Q: What does vdW-DF-cx give for a two-dimensional crystal of ordered Sn<sub>0.5</sub>Ge<sub>0.5</sub>S<sub>2</sub> (in the unit cell of SnGeSe<sub>4</sub>)?
A: The EA is 5.9 eV.